Calculated properties

| Crystal | Space group | Case | Theory | Nearest-neighbour F–Zr distance, charge state -1 [Å] |
|---|---|---|---|---|
| ZrSiO4 (zirconium(IV) silicate) | I41/amd | F in an interstitial position (F_i) | DFT-HSE06 | 2.18 |